Simulation summary

Formula	Space group	Theory	Energy of formation [eV/atom]
KInSe2	C2/c	vdW-DF-cx	-0.9
cubic CsSnCl3	-	r2SCAN	-1.6